* Nb2RuB2 in P4/mbm: r²SCAN calculated energy gap 0.00 eV
* H₄LaPd in P6̄, no. 174: r2SCAN+rVV10 ρ_calc 5.74 g/cm3, energy above the convex hull of competing phases 184 meV atom⁻¹, atomisation energy per atom 3.40 eV atom⁻¹, N(EF) 0.07 per eV per atom
* tetragonal BaO₃Ti: r²SCAN formation energy from the elements -3.41 eV atom⁻¹ [measured: formation enthalpy -1659.8 kJ/mol (298 K)]
* ordered La₃In₀.₅Ga₀.₅ in P4/mmm, no. 123: r2SCAN+rVV10 ρ_calc 6.89 g/cm3, energy above the convex hull of competing phases 32 meV atom⁻¹, atomisation energy per atom 4.24 eV atom⁻¹, N(EF) 1.34 per eV per atom
* AgS₇Sm₃Sn in P6₃, no. 173: r²SCAN maximum electromechanical coupling coefficient k_t² 18.1 %, d33,max 70.2 pC/N, maximum longitudinal piezoelectric stress coefficient 1.36 C/m², maximum e31,f 1.42 C/m², maximum longitudinal piezoelectric voltage coefficient 294.4 mV m/N, maximum energy harvesting figure of merit e31,f²/ε 11.4 GPa
* Ag₃LiO₂ in Ibam, no. 72: r²SCAN ρ_calc 7.18 g/cm3, energy above the convex hull of competing phases -26 meV atom⁻¹, atomisation energy per atom 3.31 eV atom⁻¹ [measured: density 7.04 g/cm³]
* Al₂O₆U in C2/m, no. 12: r²SCAN cell volume per atom 10.7 Å³/atom
* NaReN2 in P63/mmc, temperature: 300: Boltzmann equation in PET-MAD (on a structure that the potential relaxed and DFT didn't) thermal-conductivity-weighted median phonon mean free path at 300 K from the BTE with a machine-learning interatomic potential 111.5 nm
* Rb3Lu(PO4)2 in P-3: r²SCAN ρ_calc 4.66 g/cm3, energy above the convex hull of competing phases -42 meV atom⁻¹, atomisation energy per atom 5.36 eV atom⁻¹
* GaLiZn in Imm2, no. 44, wavelength: 300, thickness: 10: GGA-PBEsol lowest plasma energy ħω_p over all polarisations 4.56 eV, ratio of the second-largest to the largest principal plasma energy 0.75, reflectance at 300 nm 80 %, plasmonic figure of merit −ε′/ε″ at 300 nm 2.02, lightness in CIE L*a*b* colour space 87, a* (CIE 1976 L*a*b*) 1
* GaSbTeZn in R3m, no. 160, temperature: 300, grain: 50: Boltzmann equation in PET-MAD (on a structure that the potential relaxed and DFT didn't) direction-averaged lattice thermal conductivity at 300 K from the phonon BTE with a machine-learning interatomic potential 18.60 W/mK, largest principal value of the lattice thermal conductivity tensor at 300 K (machine learning interatomic potential, phonon BTE) 18.90 W/mK, Boltzmann-transport lattice thermal conductivity κl along the poorest-conducting direction at 300 K from a machine-learned force field 18 W/mK, lattice thermal conductivity anisotropy ratio κ_max/κ_min at 300 K (BTE, machine-learned potential) 1.05, average isotopically pure lattice thermal conductivity at 300 K (BTE, machine-learning potential) 19.20 W/mK, mean relative phonon linewidth at 300 K (BTE, machine-learning potential) 0.7 %
* trigonal Cl₉Cs₃Sb₂ in P3̄m1, no. 164: r2SCAN+rVV10 with independent particles and HSE06's gap, at long wavelengths independent-particle birefringence Δn in the long-wavelength limit 0.001, index of refraction n(λ → ∞) at the independent-particle level 1.99
* As₃Cs₂ in Fmmm, no. 69: r2SCAN+rVV10 calculated Kane energy parameter of the lowest vertical band-to-band transition 0.07 eV, calculated absorption onset offset E_onset − Eg 0.33 eV
* Li2CN2 in I4/mmm, start: r²SCAN: GW (G₀W₀@r2SCAN) calculated energy gap 6.37 eV
* GeSrZn in P6₃/mmc, no. 194: GGA-PBEsol electron-phonon resistivity at 300 K along the direction of highest conductivity 71.19 micro-ohm cm, resistivity anisotropy ρ_max/ρ_min 3.89, resistivity of a square wire of width 8 nm at 300 K 131.7 micro-ohm cm
* Li2ZnSi in P63/mmc: r2SCAN+rVV10 total magnetic moment per atom 0.00 μB per atom